Computed values

## GaAl$_3$As$_4$ (space group R3m), neutral missing As atom (VAs) (site 8 of 8), 48-atom simulation cell, with respect to the elemental phases
r2SCAN+rVV10 results
defect formation enthalpy ΔH$_f$: 4.35 eV